DFT results

Within r²SCAN, an O atom (of a hydroxyl; neighbours In at 2.09 Å (which has 6 O), In at 2.15 Å (6 O); H at 1.002 Å; 1.0 Å from the defect) at interstitial H (charge +1; as a hydroxyl; nearest metals In at 2.5 Å, In at 2.5 Å, In at 3.0 Å, In at 3.0 Å and In at 3.0 Å) in amorphous In-Ga-Zn-O (In:Ga:Zn = 5:1:3) (remark: such values missed their lab check; a learned potential made the glass) is found to have a C_Q (e²qQ/h) of ¹⁷O of 5.32 MHz and an EFG asymmetry parameter η of 0.60.
Within LAK on r²SCAN geometries, an O atom (bonded to 3 In and 1 Zn at 1.96 to 2.42 Å) in a-InZnO (In:Zn = 5:1) (melt-quench model no. 1, without defects) (remark: such values missed their lab check; a learned potential made the glass) is found to have a C_Q (e²qQ/h) of ¹⁷O of 2.82 MHz.
Within HSE06 on r²SCAN geometries, an O atom (bonded to 1 In and 2 Ga; to 2 In and 2 Ga without the defect; 3.54 Å from the defect) at an O vacancy holding two H (charge 0; as two H on metals; the missing O was bonded to 1 In and 2 Ga; nearest metals Ga at 1.8 Å, In at 2.1 Å, Ga at 2.9 Å, Ga at 3.0 Å and Ga at 3.3 Å) in a-InGaO (In:Ga = 1:1) (remark: such values missed their lab check; a learned potential made the glass; includes a lasting rearrangement of the glass) is found to have a C_Q (e²qQ/h) of ¹⁷O of 4.87 MHz.
Within r²SCAN, an O atom (bonded to 1 In and 2 Ga; to 2 In and 1 Ga without the defect; 1.73 Å from the defect) at interstitial H (charge -1; as a hydroxyl; nearest metals Ga at 2.4 Å, Zn at 2.6 Å, In at 2.7 Å, Ga at 2.8 Å and In at 2.9 Å) in amorphous In-Ga-Zn-O (In:Ga:Zn = 3:2:1) (remark: such values missed their lab check; a learned potential made the glass; it may ionize in a larger cell; metals trap two of the electrons, and in HSE06 such forms are almost never as stable as charge +1) is found to have a C_Q (e²qQ/h) of ¹⁷O of -2.87 MHz and an EFG asymmetry parameter η of 0.89.
An O atom (bonded to 2 In and 2 Zn; 2.80 Å from the defect) at an O vacancy (charge +2; the missing O was bonded to 4 In; nearest metals In at 2.4 Å, In at 2.4 Å, In at 2.5 Å, In at 2.7 Å and Zn at 3.0 Å) in amorphous In-Zn oxide (In:Zn = 1:2) was studied in HSE06 on r²SCAN geometries (remark: such values missed their lab check; a learned potential made the glass; the structure isn't a minimum in HSE06), where its C_Q (e²qQ/h) of ¹⁷O equals 3.07 MHz.
An O atom (bonded to 1 In and 2 Ga; 2.63 Å from the defect) at an O vacancy holding one H (charge +1; as H on metal; the missing O was bonded to 2 In and 1 Zn; nearest metals Zn at 1.9 Å, In at 2.1 Å, In at 2.3 Å, Ga at 3.2 Å and Ga at 3.3 Å) in amorphous InGaZnO4 quenched at 270 K/ps was studied in HSE06 on r²SCAN geometries (remark: such values missed their lab check; a learned potential made the glass), where its C_Q (e²qQ/h) of ¹⁷O equals 5.51 MHz.
Within LAK on r²SCAN geometries, an O atom (bonded to 1 In and 3 Zn; 3.19 Å from the defect) at an O vacancy holding one H (charge +1; as H on metal; the missing O was bonded to 4 Zn; nearest metals Zn at 1.9 Å, Zn at 2.0 Å, Zn at 2.0 Å, Zn at 2.8 Å and Zn at 3.1 Å) in a-InZnO (In:Zn = 1:5) (remark: such values missed their lab check; a learned potential made the glass) is found to have a C_Q (e²qQ/h) of ¹⁷O of -1.65 MHz.
Within r²SCAN, an O atom (bonded to 2 In and 1 Zn; 3.97 Å from the defect) at interstitial H (charge -1; as a hydroxyl; nearest metals In at 2.5 Å, Zn at 2.6 Å, In at 2.7 Å, In at 2.7 Å and In at 3.0 Å) in amorphous In-Ga-Zn-O (In:Ga:Zn = 4:1:1) (remark: such values missed their lab check; a learned potential made the glass; it may ionize in a larger cell; metals trap two of the electrons, and in HSE06 such forms are almost never as stable as charge +1) is found to have a C_Q (e²qQ/h) of ¹⁷O of 4.99 MHz and an EFG asymmetry parameter η of 0.45.
An O atom (of a hydroxyl; neighbours Ga at 1.94 Å (which has 5 O), In at 2.26 Å (7 O); H at 0.975 Å; 0.97 Å from the defect) at interstitial H (charge -1; as a hydroxyl; nearest metals Ga at 2.4 Å, In at 2.6 Å, Zn at 2.7 Å, In at 2.7 Å and In at 2.9 Å) in amorphous In-Ga-Zn-O (In:Ga:Zn = 3:1:2) was studied in r²SCAN (remark: such values missed their lab check; a learned potential made the glass; metals trap two of the electrons, and in HSE06 such forms are almost never as stable as charge +1; includes a lasting rearrangement of the glass), where its C_Q (e²qQ/h) of ¹⁷O equals -6.52 MHz and its EFG asymmetry parameter η equals 0.84.
Within r²SCAN, an O atom (bonded to 1 Ga and 2 Zn; 2.93 Å from the defect) at an O vacancy holding one H (charge -1; as H on metal; the missing O was bonded to 2 Ga and 1 Zn; nearest metals In at 1.8 Å, Zn at 2.1 Å, Ga at 2.7 Å, In at 3.0 Å and Ga at 3.1 Å) in amorphous In-Ga-Zn-O (In:Ga:Zn = 1:1:2) (remark: such values missed their lab check; a learned potential made the glass; it may ionize in a larger cell; metals trap two of the electrons, and in HSE06 such forms are almost never as stable as charge +1; the sign means little, as η is near 1) is found to have a C_Q (e²qQ/h) of ¹⁷O of -4.23 MHz and an EFG asymmetry parameter η of 0.94.
Within LAK on r²SCAN geometries, an O atom (bonded to 3 In; to 3 In and 1 Zn without the defect; 3.19 Å from the defect) at interstitial H (charge -1; as H on metal; nearest metals In at 1.8 Å, Ga at 2.4 Å, Zn at 2.6 Å, Zn at 2.7 Å and Ga at 3.3 Å) in amorphous In-Ga-Zn oxide (In:Ga:Zn = 1:1:4) (remark: such values missed their lab check; a learned potential made the glass; usually not the lowest form at this charge) is found to have a C_Q (e²qQ/h) of ¹⁷O of -2.02 MHz.
Within r²SCAN with semicore states, an O atom (bonded to 2 In and 1 Ga at 1.90 to 2.18 Å) in amorphous In-Ga-Zn-O (In:Ga:Zn = 1:2:1) (melt-quench model no. 2, without defects) (remark: such values missed their lab check; a learned potential made the glass) is found to have a C_Q (e²qQ/h) of ¹⁷O of 3.78 MHz.
Within HSE06 on r²SCAN geometries, an O atom (bonded to 2 In and 2 Zn; 2.64 Å from the defect) at an O vacancy (charge +2; the missing O was bonded to 1 In and 4 Zn; nearest metals Zn at 2.0 Å, Zn at 2.0 Å, In at 2.3 Å, Zn at 2.8 Å and Zn at 2.9 Å) in a-InZnO (In:Zn = 1:3) (remark: such values missed their lab check; a learned potential made the glass; the sign means little, as η is near 1) is found to have a C_Q (e²qQ/h) of ¹⁷O of -3.12 MHz.
Within LAK on r²SCAN geometries, an O atom (bonded to 1 In and 2 Ga at 1.83 to 2.09 Å) in amorphous In-Ga-Zn oxide (In:Ga:Zn = 2:3:1) (defect-free, quenched sample 1) (remark: such values missed their lab check; a learned potential made the glass) is found to have a C_Q (e²qQ/h) of ¹⁷O of 4.21 MHz.
An O atom (bonded to 3 In and 1 Zn; 2.94 Å from the defect) at interstitial H (charge -1; as H on metal; nearest metals Zn at 1.6 Å, Zn at 1.7 Å, In at 2.6 Å, In at 2.7 Å and In at 3.5 Å) in amorphous In-Ga-Zn-O (In:Ga:Zn = 3:1:1) was studied in r²SCAN (remark: such values missed their lab check; a learned potential made the glass; usually not the lowest form at this charge; includes a lasting rearrangement of the glass), where its C_Q (e²qQ/h) of ¹⁷O equals 2.47 MHz and its EFG asymmetry parameter η equals 0.29.
Within LAK on r²SCAN geometries, an O atom (bonded to 2 In and 2 Ga; to 1 In and 2 Ga without the defect; 2.63 Å from the defect) at an O vacancy holding one H (charge -1; as H on metal; the missing O was bonded to 1 In and 2 Ga; nearest metals Ga at 1.7 Å, Ga at 1.9 Å, In at 2.0 Å, In at 3.2 Å and Ga at 3.2 Å) in a-InGaO (In:Ga = 3:1) (remark: such values missed their lab check; a learned potential made the glass; it may ionize in a larger cell; metals trap two of the electrons, and in HSE06 such forms are almost never as stable as charge +1) is found to have a C_Q (e²qQ/h) of ¹⁷O of -2.22 MHz.